First-principles data

When the O self-interstitial in monoclinic zirconium oxide (charge +1, spin 1/2, about C1 symmetry, nucleus: Zr with 8 O at 2.10 to 2.30 Å, 2.19 Å from the atom with the most spin) is calculated with r2SCAN on HSE06 geometries (remark: this charge is never the stable one; the isotropic part lacks core polarization; in a test radical the isotropic part was over 25% off the all-electron value), the axial ⁹¹Zr hyperfine coupling b (A∥ = a + 2b) is -0.28 MHz.